## trigonal CaMg2N2 in P-3m1, trigonal, gap: HSE06, wavelength: 193, period: 100, width: 30, height: 150
an index that was given by hand results
remark: with an index that was given by hand
wire-grid polarizer transmittance at 193 nm: 28 %
193 nm refractive index (RI) of the film: 2.21
k_film(193 nm): 1.17

## monoclinic K8Ba4Y4Se11SI3Br in P2_1/m, monoclinic, gap: HSE06, wavelength: 193, period: 100, width: 30, height: 150
Meep, on r2SCAN with the gap of HSE06 results
wire-grid polarizer transmittance at 193 nm: 28 %